First-principles data

Q: What does PBEsol give for a neutral Zr-site vacancy in ZrTi₂N₃ (space group P3̄m1) (24 atoms per supercell, pure elements as reference)?
A: The formation enthalpy is 3.2 eV.

Q: What does WC give for a (001) film of PbSe (about 9 Å thick, with Mg for the outermost Pb)?
A: The electron affinity χ is 4.7 eV.

Q: What does PET-OMAD-S (machine-learned potential) give for SnPbSi4Ge6 (space group Pm)?
A: The volume is 24 Å³/atom.

Task: estimate the LAK result for a sheet of BiSb3Se4Te2 (remark: doubtful).
Answer: ionisation energy 6.0 eV

Task: estimate the SCAN result for substitutional P on the Se site (site 1 of 5) in SnSSe (space group P3m1) (doped with 6.67% phosphorus) (remark: doubtful: the moment doesn't fit the electron count, so bands are partly filled on this k-mesh).
Answer: total spin magnetic moment of the cell 0.753 μ_B and maximum local spin moment 0.116 μ_B

Q: What does r2SCAN+rVV10 give for substitutional N on the O site (site 2 of 3) in TiSi₃O₈ (space group Immm) (sublattice concentration 1/24) (remark: doubtful: it includes the strain energy of another functional's geometry)?
A: The energy of substitution is 4.8 eV.

Q: What does r²SCAN give for a neutral Fe-site vacancy in rhombohedral bismuth ferrite (40 atoms per supercell, pure elements as reference) (remark: doubtful)?
A: The formation enthalpy is 4.7 eV.

Q: What does vdW-DF give for a (110)-oriented surface of AlScGaN₃ (space group I4mm) (d_slab = 4.3 Å) (remark: doubtful: it includes the strain energy of another functional's geometry)?
A: The E_surf is 0.9 J/m².